Computed values

non-crystalline Al2O3 with 7.2 F atoms per square nanometre, reaction AlH2* + F* → Al vacancy + AlH2F(g) at a top Al atom (originally bonded to 2 O and 2 F), 1.11 nm^2 surface supercell
functional: ωB97M-V//r²SCAN+rVV10
remark: not checked against measurements; a state may be metastable; one patch of a glass that a learned potential made; the surface is metastable, as it has a lower form
desorption energy of the etch product: 2.59 eV

one carbon atom introduced into the amorphous Ru50Ta50 structure, in one cell, at the highest saddle of the easiest endless path, with nearby atoms Ru 2.01, Ta 2.09, Ta 2.10, Ta 2.12, Ru 2.31 Å away, without zero-point energy
functional: r2SCAN
remark: not checked against measurements; for H in metallic glasses such barriers are mostly above the measured ones; a learned potential made the glass
activation energy of permeation (per atom, from diamond): 1.02 eV
activation energy of diffusion: 2.05 eV